First-principles data

Q: What does LAK give for CaPtN [P4₂/mmc, No. 131]?
A: The mean atomic volume is 17.5 A^3/atom.

Q: What does DFT (r2SCAN) give for CoPtAs [P4/nmm, No. 129]?
A: The mean atomic volume is 13.8 A^3/atom.

Task: estimate the DFT (r2SCAN) result for LiAlPb₂O₆ [P-31m, No. 162].
Answer: mean atomic volume 11.3 A^3/atom

Task: estimate the PET-OMAD-S (machine-learned potential) result for Y₃Ta₂N₅O₂ [I4/mmm, No. 139].
Answer: mean atomic volume 13.1 A^3/atom